Calculated properties

[r2SCAN] YPO4 [I-42m]: net magnetic moment = 0.00 μB/atom
[PBEsol, Reuss's bound at 300 K] HoB2C2 [P4/mbm]: Reuss bulk modulus at 300 K by PBEsol = 160 GPa
[r2SCAN] orthorhombic PtLi2H3 [Immm, no. 71]: formation energy = -0.49 eV/atom
[r2SCAN] AcBeSnH [P3m1]: density = 7.43 g/cm³, energy above competing phases = -29 meV/atom, cohesive energy = 3.86 eV/atom
[r2SCAN+rVV10] cubic InTb3Sb4 [Pm-3m, no. 221]: formation energy = -0.99 eV/atom
[HSE06] rhombohedral TiZr2N4 [R-3m, no. 166]: calculated band gap = 0.69 eV
[r2SCAN] tetragonal InPt5P [P4/mmm, no. 123]: energy above competing phases = -26 meV/atom, states at Fermi level = 0.18 per eV per atom
[r2SCAN] cubic BiAuTi6 [Pm-3, no. 200]: net magnetic moment = 0.00 μB/atom
[r2SCAN+rVV10] trigonal LaPbLiCl6 [P3, no. 143]: lowest optical vibration at Γ = 42 cm⁻¹, highest vibration at Γ, with the longitudinal shift = 271 cm⁻¹, mean frequency of the polar vibrations = 78 cm⁻¹
[r2SCAN+D4] orthorhombic HgCuSeCl [Pbam, no. 55]: mean electron effective mass = 0.40 m_e
[r2SCAN] tetragonal Ag5TlTe4 [I-4m2, no. 119], no spin: volume = 27.8 Å³/atom
[PBEsol] tetragonal In2CdZr [P4/mmm, no. 123]: volume = 20.9 Å³/atom
[PBEsol] tetragonal InPd5P [P4/mmm, no. 123]: resistivity at 300 K of a square wire 8 nm wide = 32.4 μΩ cm
[PBEsol] Y2NbRu3 [Cmmm]: net magnetic moment = 0.00 μB/atom
[r2SCAN+rVV10] NaCl-type BiTb (remark: 4f moments left out): net magnetic moment = 0.00 μB/atom
[r2SCAN+rVV10] tetragonal GaTlAs2 [I-42d, no. 122]: formation energy = -0.17 eV/atom
[HSE06] cubic CuK4Cl3 [Pm-3m, no. 221]: calculated band gap = 3.23 eV
[HSE06] tetragonal PtZn2O4 [P4122, no. 91]: volume = 11.1 Å³/atom
[r2SCAN] tetragonal Sn2Li [P4/mmm, no. 123]: volume = 23.2 Å³/atom
[the Wannier-Mott model (on r2SCAN's masses and permittivity)] cubic Ag3PO4 [P-43n, no. 218]: radius of the exciton by the Wannier-Mott model = 7.1 Å, binding energy of the exciton by the Wannier-Mott model = 0.246 eV
[HSE06] BAsH4 [Amm2]: calculated band gap = 5.27 eV
[r2SCAN+rVV10] monoclinic Ac2RaTe3S3 [C2/m, no. 12]: net magnetic moment = 0.00 μB/atom
[HSE06] tetragonal CeNBr [P4/nmm, no. 129]: calculated least direct gap = 2.52 eV
[r2SCAN] spinel Rh2MgO4: formation energy = -1.50 eV/atom